First-principles data

The ligand transfer F* + TiCl4 → Cl* + TiFCl3, which hands Cl to a top Ga atom (originally bonded to 3 F and 2 O) on fluorinated β-Ga2O3(010), θ(F) = 11.6 nm⁻² (1.37 nm² cell) was studied in r²SCAN+rVV10 (remark: the saddle may be that of another motion; the surface is metastable, as it has a lower form), where its chlorine-gallium distance in the transition-state geometry, for the bond that forms equals 2.23 Å, its titanium-fluorine distance in the transition-state geometry, for the bond that forms equals 1.95 Å, its interatomic Ti-Cl distance in the activated complex (bond cleaved by the reaction) equals 2.59 Å, its r‡(F-Ga), shorter of two cleaved bonds equals 1.85 Å, its F-Ga distance at the transition state, a bond that the reaction breaks, longer of two equals 3.55 Å and its lower bound on ν‡, the imaginary frequency at the saddle point equals 28 cm⁻¹.